We ran DFT (r2SCAN) on substitutional Sn on the Zn site in zinc telluride (ground-state configuration in each charge state) (remark: not checked against measurements) and found that its isotropic elastic dipole in charge state +1 with the Fermi level at the VBM (positive for lattice expansion) is 8.2 eV.
We ran DD-r2SCAN on substitutional Co on the Ga site in gallium antimonide (ground-state configuration in each charge state) (remark: not checked against measurements) and found that its isotropic elastic dipole in charge state -1 with the Fermi level at the VBM (positive for lattice expansion) is -2.1 eV.